Calculated properties

Task: estimate the r2SCAN meta-GGA result for the (001) surface of Rh5In6 (Immm) (6.8 Å film).
Answer: surface formation energy 1.1 J m-2